1. Y/Ta co-substituted Pca2₁ ZrO2 (Y on 6.25% of cation sites, Ta on 6.25% of cation sites), film orientation (001), biaxial strain 0%, one Zr28Y2Ta2O64 SQS, switching path: uniform, via tetragonal: LDA (remark: not checked against measurements; probably an upper bound) ferroelectric switching barrier 36.1 meV per formula unit
2. CH2CHCH adsorbed on Al/Ir-terminated IrAl(110): rev-vdW-DF2 (remark: this method missed its lab check) E_f (vs. CH4(g), H2(g)) 2.80 eV
3. Mo-doped monoclinic HfO2 (P21/c) with 6.25% of cation sites doped and charge-compensating cation vacancies on 3.12% of cation sites, zero stress, one Hf29Mo2O64 special quasirandom structure (SQS): HSE06 (remark: not checked against measurements) orientationally averaged ε_∞ 4.39
4. bare W(110) versus amorphous Si3N4 with 4.3 NH2 and 4.3 NH per nm², initial uptake of tetrakis(tert-butoxo)hafnium after the inhibitor bis(dimethylamino)dimethylsilane (100 Pa; a layer with a one-molecule gap in each cell wherever it stays), precursor at 10 Pa: transition-state theory on r2SCAN+rVV10 (no better than guessing on published processes) (remark: this method missed its lab check on sticking probabilities; first steps on ideal surfaces, not a film's selectivity; one patch of a glass that a learned potential made; the slab has a lower form; this approach missed its lab check on selectivity; uptake on W(110) is rough) log10 of the relative uptake rate on W(110) versus Si3N4 at 150 °C -2.0, log10 of the relative uptake rate on W(110) versus Si3N4 at 250 °C -2.5, log10 of the relative uptake rate on W(110) versus Si3N4 at 350 °C -2.1
5. the reaction CH2CO* → CHCO* + H* on Rh(111): harmonic transition-state theory on rev-vdW-DF2 (remark: this method missed its lab check on barriers) log10(k_f/s⁻¹) at 200 °C 9.6, log10(k_f/s⁻¹) at 300 °C 10.3, log10(k_f/s⁻¹) at 400 °C 10.8, log₁₀(k_−1/s⁻¹), reverse step, per site with θ = 1 for each reacting adsorbate, T = 300 °C 7.1, log10 of the reactive sticking coefficient at 300 °C 0.0
6. gaseous GaMe2(OSiH3), name: dimethyl(siloxo)gallium: ωB97M-V//ωB97X-D3(BJ) weight of Ga-centered 4p orbitals in the relaxed anion's excess-electron orbital 46 %, weight of Ga-centered 4s orbitals in the relaxed anion's excess-electron orbital 19 %, weight of C-centered 2p orbitals in the relaxed anion's excess-electron orbital 10 %, weight of H-centered 1s orbitals in the relaxed anion's excess-electron orbital 6 %, fraction of the relaxed anion's excess-electron orbital outside the occupied free-atom shells 10 %, excess-electron orbital RMS radius (optimised anion) 2.2 Å
7. wurtzite GaN with Gd on 8.33% of the cation sites, (0001) film at -2% biaxial strain, one quasi-random Ga44Gd4N48 cell, single domain: LDA (remark: not checked against measurements) 33 component of the piezoelectric stress tensor e 0.73 C/m2, 31 component of the piezoelectric stress tensor e -0.66 C/m2, 15 component of the piezoelectric stress tensor e -0.45 C/m2, piezoelectric stress constant e31,f of a clamped thin film -0.90 C/m2
8. glassy Ga2O3, 72 Ga atoms, melt-quench model no. 3, without defects: LAK on r2SCAN geometries (remark: such values missed their lab check; a learned potential made the glass) mean absolute ⁷¹Ga quadrupolar coupling constant C_Q over all sites 17.4 MHz, magnitude of the ⁷¹Ga quadrupole coupling constant C_Q averaged over the 29 atoms with 4 O nearest neighbors 17.7 MHz, magnitude of the ⁷¹Ga quadrupole coupling constant C_Q averaged over the 40 atoms with 5 O nearest neighbors 17.2 MHz, magnitude of the ⁷¹Ga quadrupole coupling constant C_Q averaged over the 3 atoms with 6 O nearest neighbors 17.0 MHz
9. gaseous triethylamine (NEt3), N atom (bonded to 3 C), isolated molecule: r2SCAN on r2SCAN+rVV10 geometries ground-state Bader charge of N -1.11 e, q_Bader(N) with the core hole (hole charge included) -1.12 e
10. perovskite cell of 8 CaTiO3 units with 7 of its titanium atoms replaced by zirconium, one SQS supercell relaxed to zero stress, P-1 symmetry, a_pc ≤ b_pc ≤ c_pc, monodomain, fixed-strain response at T = 0 K: r2SCAN+rVV10 with PBEsol's Born charges and ε∞ (remark: this method missed its lab check; r2SCAN+rVV10 overestimates undoped CaTiO3's permittivity) directionally averaged static relative permittivity ε_r 57.6, ε_a(0) 78.4, b-axis static dielectric constant 47.1, static relative permittivity along the c axis 47.3
11. wet-etch step in which aqueous HF2⁻ breaks the SiHF-Si bond on a Si(100)-like edge of the H-capped Si10 cage, 3 added explicit waters, c(etchant) = 1 mol/L, along the associative path: PBE0-D3(BJ)/SMD//B3LYP-D4 (remark: this method missed its lab check; no saddle was found, so a constrained structure stands in for it) Gibbs energy of activation Δ‡G for TS1 measured from the isolated reactants (formation of the Si-F bond, 25 °C) 43.1 kJ/mol
12. amorphous 4:2:3 indium-gallium-zinc oxide, O atom (neighbours Ga at 1.82 Å (which has 4 O), Zn at 1.95 Å (4 O), In at 2.23 Å (5 O)), no defects, quench #2, broadening = 1 eV, energy calibrated to expt. ZnO peak: r2SCAN with half a core hole (remark: such values missed their lab check; a learned potential made the glass) E_onset (O K-edge, σ = 0.25 Mb) 531.86 eV, normalized first moment of the O K-edge XAS spectrum over 528–548 eV 538.76 eV, 1st peak energy in O K-XANES (of 3 peaks) 535.3 eV, O K-edge XAS peak position (peak 2 of 3) 539.7 eV, energy of the 3rd of 3 absorption maxima at the oxygen K edge 543.8 eV
13. the aqueous cleavage of the Si-H bond of SiH(SiH3)2-H (a cluster model of silicon) by F⁻, 1 further explicit water, etchant at 1 mol/L, associative path: DLPNO-CCSD(T)/CBS//B3LYP-D4 plus ωB97M-V/SMD solvation (remark: this method missed its lab check; with so few waters the separated reactants lie too high, so the etchant seems too reactive) ΔG of the reactant complex vs. separated reactants (25 °C) 23.1 kJ/mol, Gibbs energy of activation Δ‡G for TS1 measured from the isolated reactants (formation of the Si-F bond, 25 °C) 31.5 kJ/mol, G_rel of the intermediate (adduct, 25 °C, separated reactants as reference) 15.6 kJ/mol, G_rel of the second TS (Si–H bond rupture with H transfer, 25 °C, zero at the isolated reactants) 78.0 kJ/mol, G(product complex) − G(separated reactants) at 25 °C -30.7 kJ/mol
14. a-SiO2 (4.1 OH/nm²), reaction [C2F3O2]* + MoO2Cl2 → Cl* + [C2F3O2]MoO2Cl at a full inhibitor layer of CF3COOH (bound by CF3COOH + OH* → C2O2F3* + H2O; 3.4 per nm²), surface cell area 1.45 nm², p = 10 Pa: transition-state theory on r2SCAN+rVV10 (remark: not checked against measurements; one patch of a glass that a learned potential made; the slab has a lower form; with estimated vibrations) log10 of the site-normalised net rate (s⁻¹) at 250 °C, parallel reactions not considered -13.5, log10 of the site-normalised net rate (s⁻¹) at 400 °C, parallel reactions not considered -10.7, log10 of the site-normalised net rate (s⁻¹) at 550 °C, parallel reactions not considered -8.9
15. initially bare NiSi(010), in the setting Pnma, whose b is the shortest axis, after adsorbing 0.9 Cl per nm², reaction HCl(g) → Cl(surface) + 1/2 H2(g), 1.13 nm² cell: rev-vdW-DF2//r2SCAN+rVV10 (remark: not checked against measurements; the starting surface has a lower form) integral reaction energy at this coverage, averaged from zero coverage -1.47 eV
16. c-Si, complex formed by Te at a substitutional site and C at a substitutional site, charge +1, C3v symmetry, local vibrational mode: the only one, 2-fold degenerate: r2SCAN Δω_harm (¹²C→¹³C at defect C) -22.1 cm-1
17. zinc-blende SiGe [F-43m], B on Si's site next to interstitial O, an ordered alloy, charge -1, atom: B with 4 Ge at 2.09 to 2.15 Å, part of the defect: PBEsol ΔSCF on r2SCAN geometries (remark: such values missed their lab check, which had only other elements; one k-point can split like atoms by about 0.3 eV) B 1s binding energy minus that of boron substituting for germanium in charge state -1 0.32 eV
18. magnesium-doped tetragonal Hf0.5Zr0.5O2 (space group P42/nmc) with Mg on 3.12% of its cation sites and compensating vacancies on 1.56% of its O sites, epitaxially strained to the (001) plane of the polar phase at 0% biaxial strain, in its own lowest-energy orientation, single Zr16Hf15MgO63 SQS: PBEsol (remark: not checked against measurements; the cell is held, and may deform if free) orientationally averaged ε_∞ 5.27
19. aqueous etching reaction in which HF acts with H3PO4 to split the Si–N bond of Si(OH)3-N(SiH3)2 (a model cluster for Si3N4), 3 extra explicit H2O, [preassociated etchant] = 1 M, associative mechanism: PBE0-D3(BJ)/SMD//B3LYP-D4 (remark: this method missed its lab check; the change with temperature is unreliable; ωB97M-V's Si-N barriers are far below those from measured etch rates) log10 of the pseudo-first-order Eyring rate constant per bond in s⁻¹ at 80 °C and 1 mol/L preassociated etchant 2.5, log10 of the pseudo-first-order Eyring rate constant per bond in s⁻¹ at 160 °C and 1 mol/L preassociated etchant 2.3
20. one Li atom on free-standing monolayer h-BN with a four-atom hole (one N and its three neighbours) whose 6 rim atoms are replaced by O: HSE06+rVV10 on r2SCAN+rVV10 geometries (remark: the same calculation in r2SCAN+rVV10 missed its lab check) −ΔE_ads at the most stable site, relative to the free atom 0.98 eV, energy at the most stable site relative to an adatom on the pristine sheet -0.84 eV
21. low-density a-InGaZnO4 model with ρ = 5.24 g·cm⁻³, O atom (of a hydroxyl; neighbours Zn at 2.12 Å (which has 4 O), In at 2.25 Å (5 O), In at 2.40 Å (6 O); H at 0.970 Å; 0.97 Å from the defect) at interstitial H (charge +1; as a hydroxyl; nearest metals In at 2.8 Å, Zn at 2.9 Å, In at 3.0 Å, Zn at 3.0 Å and In at 3.1 Å): r2SCAN with a full core hole (remark: such values missed their lab check; a learned potential made the glass; includes a lasting rearrangement of the glass) shift in the O K-edge absorption threshold with respect to the same atom without the defect 1.95 eV, defect-induced shift of the same atom's O K-edge absorption centroid 0.63 eV
22. β-Si3N4(0001) with NH2 and NH coverages of 6.0 and 6.0 nm⁻², band of the symmetric N-H stretch of NH2 bonded to Si (one mode per cell) at the reacting site before the step N-HfCl3* + NH3 → N-HfCl2(NH2)* + HCl (earlier: HfCl4 binds at N-H and loses Cl as HCl), cell covering 1.5 square nanometres: rev-vdW-DF2 (remark: such values missed their lab check in r2SCAN+rVV10) wave number (harmonic) 3438 cm-1
23. gaseous WCp(CO)⁻, singlet, anion of: carbonyl(cyclopentadienyl)tungsten: r2SCAN-D4//ωB97X-D3(BJ) (remark: a ground state's spin is unsure; the ion may have a lower form) ΔE_elec(triplet − singlet) -0.02 eV, electronic energy difference E(quintet) − E(singlet) 0.09 eV
24. clean Co(0001), surface Co atom (bonded to 9 Co, and to N of the adsorbate; 0.1 Å above the adsorbate-free surface's top heavy atom) beside intact adsorbed aniline, at a coverage of 1.19/nm²: RPBE ΔSCF on r2SCAN+rVV10 geometries (remark: its lab check passed, but had no case like this; its calibration, in a metal, may not carry over; about the mean of a spin-split line) BE(Co 2p3/2) relative to the Fermi edge with single-line experimental calibration 778.15 eV